Computed values

1. half-Heusler TiRhSn: r2SCAN atomic volume 19 Å3/atom
2. Al2O2(TeO3) (space group P-1, No. 2): r2SCAN atomic volume 12 Å3/atom
3. CsLiAl3SbTe4 (space group Pmm2, No. 25): optB86b-vdW atomic volume 32 Å3/atom
4. thorium titanium sulfide (ThTi6S14) (space group R-3, No. 148): HSE06+D3 atomic volume 21 Å3/atom
5. AgHfSbSe4 (space group P4_122, No. 91): HSE06 atomic volume 27 Å3/atom
6. RbPb26Se26F (space group Fm-3m, No. 225): HSEsol atomic volume 28 Å3/atom
7. K3Mo4O12 (space group R-3): r2SCAN+U atomic volume 16 Å3/atom
8. scandium hafnium boride (Sc3HfB6) (space group Amm2, No. 38): r2SCAN atomic volume 11 Å3/atom